We ran HSE06 on the TaNbC(11$\bar{2}$0) surface (P3m1, No. 156) (thickness t = 6.2 Å) (remark: doubtful: it includes the strain energy of another functional's geometry) and found that its surface energy is 3.7 J m-2.
We ran r²SCAN on the YNbN$_2$(010) surface (Pnma, No. 62) (thickness t = 4.9 Å) and found that its surface energy is 2.1 J m-2.